polar orthorhombic (Pca21) ZrO2 with Ce on 18.8% of the cation sites, stress-free, one quasi-random Zr26Ce6O64 cell, lowest unconstrained path found for polarization reversal in 32 formula units
functional: r2SCAN+rVV10
volume per cation site (at the transition state): 35.26 Å³
computed band gap (at the transition state): 2.4 eV

Ba-doped antipolar orthorhombic Pbca HfO₂ with 3.12% Ba on the cation sites and 1.56% charge-compensating O vacancies on the O sites, clamped to the polar phase's (111) plane at -2% biaxial strain, in its own lowest orientation, one quasi-random Hf31BaO63 cell
functional: r2SCAN+rVV10
volume per cation site: 32.59 Å³
mean in-plane stress (positive if tensile): -7.0 GPa

tetragonal P42/nmc ZrO₂, clamped to the polar phase's (101) plane at +2% biaxial strain, in its own lowest orientation
functional: r2SCAN+rVV10
volume per cation site: 34.25 Å³
mean in-plane stress (positive if tensile): 4.5 GPa

w-Ga₀.₇₅Sc₀.₂₅N:La with La at 12.5% of cation sites, stress-free, one quasi-random Ga30Sc12La6N48 cell, lowest unconstrained path found for polarization reversal in 48 formula units
functional: r2SCAN+rVV10
volume per cation site (at the transition state): 26.70 Å³
c/a ratio (at the transition state): 1.594
computed band gap (at the transition state): 2.1 eV

tetragonal (P42/nmc) Hf0.25Zr0.75O2 with uncompensated vacancies on 3.12% of the O sites, stress-free, one quasi-random Zr24Hf8O62 cell
functional: r2SCAN+rVV10
volume per cation site: 33.29 Å³

layered hexagonal (held flat) AlN with Mg on 12.5% of the cation sites and Ti on 12.5% of the cation sites, stress-free, one quasi-random Al36Mg6Ti6N48 cell
functional: r2SCAN+rVV10
volume per cation site: 20.24 Å³
c/a ratio: 1.249

Pca21-phase HfO₂ doped with 3.12% Y and 3.12% Gd (cation-site basis) and containing 1.56% compensating O vacancies (O-site basis), stress-free, one quasi-random Hf30YGdO63 cell
functional: r2SCAN+rVV10
volume per cation site: 33.50 Å³
mean polar displacement of the anions from their fluorite sites: 0.274 Å

wurtzite ZnO with Mg on 50% of the cation sites, (0001) film at +2% biaxial strain, one quasi-random Zn24Mg24O48 cell, uniform polarization reversal through the layered hexagonal structure
functional: r2SCAN+rVV10
volume per cation site (at the transition state): 21.26 Å³
c/a ratio (at the transition state): 1.351
computed band gap (at the transition state): 2.6 eV

w-AlN:Gd with Gd at 8.33% of cation sites, (0001) film at -3% biaxial strain, one quasi-random Al44Gd4N48 cell, uniform polarization reversal through the layered hexagonal structure
functional: r2SCAN+rVV10
remark: 4f levels left out
volume per cation site (at the transition state): 21.87 Å³
c/a ratio (at the transition state): 1.739
computed band gap (at the transition state): 2.7 eV

P42/nmc ZrO₂ containing 3.12 cation% Y, 3.12 cation% Sc and compensating vacancies on 1.56% of O sites, stress-free, one quasi-random Zr30YScO63 cell
functional: r2SCAN+rVV10
volume per cation site: 33.56 Å³

tetragonal (P42/nmc) ZrO2 with Ni on 3.12% of the cation sites and compensating vacancies on 1.56% of the O sites, stress-free, one quasi-random Zr31NiO63 cell
functional: r2SCAN+rVV10
volume per cation site: 33.41 Å³
net spin moment of the cell (from a start with parallel spins): 2 μB

wurtzite AlN, (0001) film at +2% biaxial strain
functional: r2SCAN+rVV10
volume per cation site: 21.33 Å³
c/a ratio: 1.552
mean internal parameter u: 0.3872
mean in-plane stress (positive if tensile): 9.0 GPa

polar Pca2₁ phase of ZrO₂ with 6.25 cat.% Si, (001) film at -3% biaxial strain, one quasi-random Zr30Si2O64 cell, uniform polarization reversal with the polar and spacer layers swapping roles
functional: r2SCAN+rVV10
volume per cation site (at the transition state): 32.36 Å³
computed band gap (at the transition state): 4.5 eV

ZrO₂, tetragonal, S.G. P42/nmc, N on 3.12% of anion sites, compensating O vacancies on 1.56% of O sites, clamped to the polar phase's (111) plane at -2% biaxial strain, in its own lowest orientation, Zr32O61N2 cell
functional: r2SCAN+rVV10
volume per cation site: 33.33 Å³
mean in-plane stress (positive if tensile): -2.9 GPa

Y-substituted m-phase HfO₂ (P21/c) with an Y cation fraction of 12.5% and a compensating O-vacancy fraction of 3.12%, clamped to the polar phase's (111) plane at +2% biaxial strain, in its own lowest orientation, one quasi-random Hf28Y4O62 cell
functional: r2SCAN+rVV10
volume per cation site: 33.99 Å³
mean in-plane stress (positive if tensile): -2.3 GPa

cation-deficient rocksalt GaN with 18.8% Ti and 6.25% compensating vacancies on the cation sublattice, stress-free, one quasi-random Ga36Ti9N48 cell
functional: r2SCAN+rVV10
volume per cation site: 18.79 Å³

polar orthorhombic (Pca21) Hf₀.₅Zr₀.₅O₂ with V on 6.25% of the cation sites and N on 3.12% of the anion sites, stress-free, one quasi-random Hf15Zr15V2O62N2 cell, uniform polarization reversal with oxygen crossing the cation planes, through Pbcm
functional: r2SCAN+rVV10
volume per cation site (at the transition state): 32.47 Å³
computed band gap (at the transition state): 2.5 eV

polar o-HfO₂ (Pca2_1) with a cation sublattice that is 12.5% Mo and 6.25% vacant, the vacancies compensating the Mo, stress-free, one quasi-random Hf26Mo4O64 cell
functional: r2SCAN+rVV10
volume per cation site: 33.18 Å³
mean polar displacement of the anions from their fluorite sites: 0.239 Å

vacancy-compensated ZrO₂:La (space group Pca21, 6.25 at.% La on a cation basis, 1.56% of O sites empty, dopants filling neighboring cation planes ⊥ c in turn), stress-free, Zr30La2O63 cell, uniform polarization reversal with oxygen crossing the cation planes, through Pbcm
functional: r2SCAN+rVV10
volume per cation site (at the transition state): 33.83 Å³
computed band gap (at the transition state): 3.7 eV

rock-salt GaN co-doped with 16.7 at.% Ca and 16.7 at.% Zr (cation basis), stress-free, one quasi-random Ga32Ca8Zr8N48 cell
functional: r2SCAN+rVV10
volume per cation site: 22.86 Å³

Si-doped monoclinic HfO₂ (P21/c) with 6.25% of cation sites substituted, clamped to the polar phase's (001) plane at +1% biaxial strain, in its own lowest orientation, one quasi-random Hf30Si2O64 cell
functional: r2SCAN+rVV10
volume per cation site: 33.89 Å³
mean in-plane stress (positive if tensile): -2.2 GPa

P42/nmc tetragonal ZrO₂ containing 6.25% lanthanum and 6.25% niobium on the metal sites, clamped to the polar phase's (001) plane at 0% biaxial strain, in its own lowest orientation, one quasi-random Zr28La2Nb2O64 cell
functional: r2SCAN+rVV10
volume per cation site: 34.53 Å³
mean in-plane stress (positive if tensile): 1.1 GPa